Computed values

freestanding HfO$_2$ membrane with (101) faces and 8 cation layers, derived from the polar oIII polymorph (Pca2_1), polar along c, each face carrying 1 HCl per 36 Å² surface cell
functional: PBEsol on r²SCAN+rVV10 geometries
remark: not checked against measurements
energy of the crystal that it was cut from relative to the bulk monoclinic (P21/c) phase: 60.0 meV per cation

a free-standing (001) film of 4 cation layers cut from polar orthorhombic (Pca21) ZrO2, polar axis c, 1×2 cell, with 1 × (O²⁻ added on the positive face and O²⁻ taken off on the negative face) per 53 Å² cell
functional: r²SCAN+rVV10
remark: not checked against measurements
energy of the crystal that it was cut from relative to the bulk monoclinic (P21/c) phase: 34.8 meV per cation

slab model of the tetragonal Hf$_{0.5}$Zr$_{0.5}$O$_2$ (110) surface (P42/nmc, free-standing, 4 cation layers), uncapped and unpassivated, fixed symmetry, Hf and Zr on alternating atomic planes, hkl referred to a 3.6 × 3.6 × 5.2 Å cell
functional: LDA on r²SCAN+rVV10 geometries
remark: not checked against measurements
energy of the crystal that it was cut from relative to the bulk monoclinic (P21/c) phase: 84.7 meV per cation